Computed values

LDA predicts that In₃PAs₂ in C2, no. 5 has a formation enthalpy of -0.21 eV atom⁻¹.
BLYP gives Ta₂WMoN₄ in Cm, no. 8 (remark: doubtful: it includes the strain energy of another functional's geometry) a formation enthalpy of -0.61 eV atom⁻¹.
PBEsol predicts that a nanosheet of Ta₂NbSnTe₄Se₄ (remark: doubtful: it includes the strain energy of another functional's geometry) has a formation enthalpy of -0.39 eV atom⁻¹.
PET-OMat-S (machine-learned potential) gives RhPt in R3̄m, no. 166 a formation enthalpy of -0.01 eV atom⁻¹.
r²SCAN gives Sr₄Al₃GaGe₄ in P6̄m2, no. 187 a formation enthalpy of -0.58 eV atom⁻¹.
LDA predicts that CoAg₂Cu in P4mm, no. 99 (remark: doubtful: it includes the strain energy of another functional's geometry) has a formation enthalpy of 0.25 eV atom⁻¹.
rev-vdW-DF2 gives In₃Se₂S in Cm, no. 8 (remark: doubtful: it includes the strain energy of another functional's geometry) a formation enthalpy of -0.54 eV atom⁻¹.
PBEsol gives GaAl₄Sb₅ in Imm2, no. 44 a formation enthalpy of -0.11 eV atom⁻¹.